DFT results

Q: What does PBEsol give for Fe2PdMn6 (C2/m) (+1.6% biaxial strain in the (001) plane) (remark: not the ground state; doubtful)?
A: The net moment is 0.18 μB per atom.

Q: What does r2SCAN give for Ba4Ta2O9 (P63/m) (at 12 GPa)?
A: The change in volume is -10.60 %.